First-principles data

NaAlI4 (010) surface in No. 62, terminated by a half-occupied layer of I, with NaAlI2 beneath, from the bulk band edges | HSE06 | E_vac − E_CBM 2.75 eV
BaUO4 (010) surface in No. 57, terminated by 2 O, with O beneath, from the bulk band edges | r²SCAN | E_vac − E_CBM 3.28 eV
In4GeSb2Te (001) surface in No. 121, terminated by a half-occupied layer of In, with 2 Sb beneath, from the bulk band edges | r2SCAN+rVV10 | E_vac − E_CBM 4.40 eV
BaZrN2 (101) surface in No. 129, Ba-terminated, with N beneath, from the bulk band edges | HSE06 | E_vac − E_CBM 0.93 eV
Li3RhH6 (001) surface in No. 62, H-terminated, with Li, 2 H and Rh beneath, from the bulk band edges | r²SCAN | E_vac − E_CBM 2.99 eV
NaInS2 in R-3m, (01-12) surface, ending in S over NaIn, from the bulk band edges | r²SCAN | E_vac − E_CBM 4.57 eV
AgGaSeS (011) surface in No. 24, S-terminated, with Ga beneath, from the bulk band edges | HSE06 | E_vac − E_CBM 4.55 eV
Cu2MnGeSe4 in Pmn21, (110) surface, ending in MnSe over CuSe, from the bulk band edges | HSE06 | E_vac − E_CBM 4.26 eV
Ca4Mn2O7 (001) surface in No. 64, O-terminated, with Ca2MnO2 beneath, from the bulk band edges | HSE06 | E_vac − E_CBM 1.76 eV
Ba3P2 (332) surface in No. 206, Ba-terminated, with Ba, a half-occupied layer of P, Ba2P2, Ba3P2 (out of Ba5P2) and Ba beneath, from the bulk band edges | r2SCAN+rVV10 | E_vac − E_CBM 1.50 eV
Ba5CaTe6 (10-1) surface in No. 12, Te-terminated, with Ba5CaTe4 beneath, from the bulk band edges | r2SCAN+rVV10 | E_vac − E_CBM 2.68 eV
TiBr2 (10-11) surface in No. 164, Br-terminated, with Ti beneath, from the bulk band edges | r2SCAN+U+rVV10 | E_vac − E_CBM 3.68 eV
tetragonal TiSnO3 (100) surface, SnO-terminated, with TiO2 beneath, from the bulk band edges | HSE06 | E_vac − E_CBM 2.84 eV
SnP4O12 (010) surface in No. 60, SnP2O4-terminated, with 2 O beneath, from the bulk band edges | r²SCAN | E_vac − E_CBM 4.22 eV
ZrAuIn (110) surface in No. 216, ZrAuIn-terminated, with ZrAuIn beneath, from the bulk band edges | HSE06 | E_vac − E_CBM 3.97 eV
Sr6CaSn(BO3)6 in R-3, (11-20) surface, ending in O over half a plane of Sr and Sr, from the bulk band edges | r²SCAN | E_vac − E_CBM -0.33 eV